tetragonal Au5Y4La in P4/mmm by HSE → density of states N(E) averaged over approximately E_F ± 0.2 eV 0.513 states/eV per atom
tetragonal Co8Ti in I4/mmm, (1 1 0)-oriented surface, 10.5 Å film by r²SCAN (remark: doubtful) → density of states N(E) averaged over approximately E_F ± 0.2 eV 0.779 states/eV per atom, spin polarisation near the Fermi level -57.73 %, highest spin moment of any atom 1.883 μB
trigonal AlCoRhRu in P3m1, (11-20)-oriented surface, 5.4 Å film by GGA-PBEsol → density of states N(E) averaged over approximately E_F ± 0.2 eV 1.171 states/eV per atom, spin polarisation near the Fermi level -14.25 %, highest spin moment of any atom 1.883 μB
Ag3O4, (010) film, about 9 Å thick by BLYP → density of states N(E) averaged over approximately E_F ± 0.2 eV 0.603 states/eV per atom
tetragonal Pd8Rh in I4/mmm, (1 0 0)-oriented surface, 8.2 Å film by HSE → density of states N(E) averaged over approximately E_F ± 0.2 eV 1.179 states/eV per atom
monoclinic Mo2As3 in P21/m, (1 0 0)-oriented surface, 12.0 Å film by DFT-LDA → density of states N(E) averaged over approximately E_F ± 0.2 eV 0.416 states/eV per atom
orthorhombic Al3Zn2Y3 in Cmcm, (1 1 0)-oriented surface, 8.1 Å film by GGA-PBEsol → density of states N(E) averaged over approximately E_F ± 0.2 eV 0.840 states/eV per atom
Ru2Ni2Cu in I4/mmm, (110) surface, 7.4 Å film by LDA (VWN) → density of states N(E) averaged over approximately E_F ± 0.2 eV 1.177 states/eV per atom
tetragonal AlTa in I41/amd, (1 0 1)-oriented surface, 10.7 Å film by GGA-PBEsol → density of states N(E) averaged over approximately E_F ± 0.2 eV 0.671 states/eV per atom
monoclinic PtHf2Ge2 in C2/m by HSE → density of states N(E) averaged over approximately E_F ± 0.2 eV 0.238 states/eV per atom
orthorhombic AlZn2CaSi in Imm2, (1 0 0)-oriented surface, 12.0 Å film by GGA-PBEsol → density of states N(E) averaged over approximately E_F ± 0.2 eV 0.362 states/eV per atom
monoclinic AlGaAsSb in Cm by r²SCAN → density of states N(E) averaged over approximately E_F ± 0.2 eV 0.333 states/eV per atom, average Fermi velocity 9.877 10⁵ m/s
orthorhombic AlCo2Ti in Imm2 by r²SCAN → density of states N(E) averaged over approximately E_F ± 0.2 eV 0.624 states/eV per atom, average Fermi velocity 2.855 10⁵ m/s
cubic Mg2Ca6N in Fm-3m, (1 1 1)-oriented surface, 5.9 Å film by r²SCAN → density of states N(E) averaged over approximately E_F ± 0.2 eV 1.002 states/eV per atom
layered perovskite RuSr2O4 in I4/mmm by GGA-PBEsol → density of states N(E) averaged over approximately E_F ± 0.2 eV 0.487 states/eV per atom
tetragonal HfAsP in P4/nmm, (1 0 0)-oriented surface, 14.3 Å film by TASK → density of states N(E) averaged over approximately E_F ± 0.2 eV 0.273 states/eV per atom
CaCu9Cd2 in P4/mbm, (100) surface, 8.3 Å film by r²SCAN → density of states N(E) averaged over approximately E_F ± 0.2 eV 0.336 states/eV per atom
hexagonal PdCeP in P63/mmc by HSE → density of states N(E) averaged over approximately E_F ± 0.2 eV 0.173 states/eV per atom, spin polarisation near the Fermi level 44.38 %, highest spin moment of any atom 0.992 μB
Zn2PdMg4, thin (0001)-oriented layer, about 7 Å thick (on the ordered crystal's own axes) by optB88-vdW → density of states N(E) averaged over approximately E_F ± 0.2 eV 0.448 states/eV per atom
CrRu2 in Pnma, (100) surface, 10.3 Å film by TM → density of states N(E) averaged over approximately E_F ± 0.2 eV 1.042 states/eV per atom
ScNiSn in P-62m, (10-10) surface, 6.2 Å film by GGA-PBEsol → density of states N(E) averaged over approximately E_F ± 0.2 eV 0.706 states/eV per atom
hexagonal In3PdCa3Ge2 in P-62m by r2SCAN+SOC → density of states N(E) averaged over approximately E_F ± 0.2 eV 0.248 states/eV per atom
SrLaCo in Cmcm, (100) surface, 5.9 Å film by GGA-PBEsol (remark: doubtful: a label or description may not fit the structure that was computed) → density of states N(E) averaged over approximately E_F ± 0.2 eV 1.324 states/eV per atom, spin polarisation near the Fermi level 3.27 %, highest spin moment of any atom 0.903 μB
monoclinic HfSTe in P21/m by r2SCAN+rVV10 → density of states N(E) averaged over approximately E_F ± 0.2 eV 0.050 states/eV per atom